Simulation summary

formula	symmetry	case	functional	ionization potential (IP) [eV]	observed
CaFe2(P2O7)2	P-1	(01-1) surface, ending in O over O and O, from the bulk band edges	HSE06	8.64	-
hexagonal K4P2O7 (potassium pyrophosphate)	P63/mmc	(10-10) surface, terminated by a half-occupied layer of K, with 4 O beneath, from the bulk band edges	r2SCAN	4.31	-
orthorhombic Bi3NbO7	C2221	(001) surface, Bi2O3-terminated, with O beneath, from the bulk band edges	r2SCAN	4.79	-
orthorhombic MgFeF4	Cmmm	(100) surface, F-terminated, with MgFeF2 beneath, from the bulk band edges	r²SCAN+U	5.69	-
monoclinic AgSc(SO4)2	C2/m	(10-1) surface, terminated by 2 O, with 2 O and S beneath, from the bulk band edges	HSE06	7.81	-
monoclinic Cu2WO5	C2/m	(100) surface, terminated by 2 O, with Cu beneath, from the bulk band edges	r2SCAN	6.24	-
orthorhombic Ga3Al2P3S3	Pmm2	(010) surface, GaP-terminated, with GaP and GaP beneath, from the bulk band edges	HSE06	5.83	-
triclinic C2H16N4O18P2U2	P-1	(01-1) surface, O-terminated, with OHN beneath, from the bulk band edges	r²SCAN+rVV10	7.92	-
hexagonal Zn4InGaO7	P63/mmc	(10-10) surface, Zn2GaO4-terminated, with Zn4In2O6 beneath, from the bulk band edges	r2SCAN	6.12	-
tetragonal Li2SrGeS4	I-42m	(110) surface, terminated by a half-occupied layer of Li, with S beneath, from the bulk band edges	HSE06	5.92	-
orthorhombic Sr2WO5	Pnma	(101) surface, terminated by 2 O, with Sr beneath, from the bulk band edges	r2SCAN	5.48	-
Ca2Hf7O16	R-3	(0001) surface, ending in 3 O over 3 Hf, from the bulk band edges	r2SCAN	6.63	-
orthorhombic Bi2GeO5	Cmc21	(110) surface, O-terminated, with Bi and Ge beneath, from the bulk band edges	HSE06	6.39	-
zinc-blende aluminum antimonide	-	(100) surface, terminated by a half-occupied layer of Al, with Sb beneath, from the bulk band edges	HSE06	5.25	AlSb (F-43m): ionisation energy = 5.2 eV
hexagonal plutonium trihydride	P63/mmc	(10-11) surface, H-terminated, with 2 H beneath, from the bulk band edges	r2SCAN	3.96	-
calcite-type iron borate	-	(01-12) surface, terminated by a half-occupied layer of BO, with O beneath, from the bulk band edges	HSE06	9.06	-
monoclinic Cs3SbS4·H2O	P21/c	(001) surface, Cs-terminated, with S beneath, from the bulk band edges	HSE06	5.06	-
tetragonal K6Co2O5	P42/mnm	(110) surface, CoO2-terminated, with 4 K beneath, from the bulk band edges	HSE06	3.13	-
tetragonal LiBeP	P4/nmm	(101) surface, Li-terminated, with Be beneath, from the bulk band edges	r2SCAN	3.54	-
monoclinic Ga4NbO8	C2/m	(10-1) surface, O-terminated, with Ga, O and Ga beneath, from the bulk band edges	HSE06	4.83	-
tetragonal Bi3O2Se3	I4/mmm	(001) surface, Se-terminated, with Bi beneath, from the bulk band edges	r²SCAN+rVV10	5.07	-
Cu2MgSiSe2S2	Fmm2	(112) surface, ending in MgSiSeS over Cu2SeS, from the bulk band edges	r2SCAN	5.34	-
monoclinic HfZrO4 (HZO)	P21/c	(010) surface, terminated by 2 O, with HfZr beneath, from the bulk band edges	HSE06	8.61	-
orthorhombic CaFeGaO4	Cmcm	(010) surface, terminated by a half-occupied layer of O, with FeGa beneath, from the bulk band edges	r²SCAN+U	8.01	-
clinoenstatite-type magnesium metagermanate	-	(001) surface, O-terminated, with 2 O beneath, from the bulk band edges	HSE06	8.28	-
tetragonal Zn2SnGeN4	I-4	(001) surface, terminated by Sn (out of ZnSn), with 2 N beneath, from the bulk band edges	HSE06	5.79	-
SrGe2B2O8	Pnma	(001) surface, ending in Ge2O2 over O, from the bulk band edges	r2SCAN	7.86	-
monoclinic Cd2Sn2SbP3	C2	(100) surface, terminated by a half-occupied layer of SbP, with Sn beneath, from the bulk band edges	HSE06	5.28	-
orthorhombic Zn2SiO5	Imm2	(110) surface, terminated by a half-occupied layer of O, with ZnO beneath, from the bulk band edges	r2SCAN	7.14	-
rock-salt rubidium fluoride	Fm-3m	(110) surface, RbF-terminated, with RbF beneath, from the bulk band edges	r2SCAN	6.25	-
triclinic Sr2P4O12·6H2O	P-1	(010) surface, terminated by 2 H, with H and O beneath, from the bulk band edges	r2SCAN	7.12	-
monoclinic FeRuO4	P21/c	(11-1) surface, terminated by 0.25 O (out of O), with O beneath, from the bulk band edges	r2SCAN	6.84	-